Simulation summary

Compound	Symmetry	System	Functional	Directionally averaged hole effective mass (harmonic mean) [mₑ]
Ga4TiO8	C2/m, no. 12	pressure: 2 GPa	GGA-PBEsol	3.074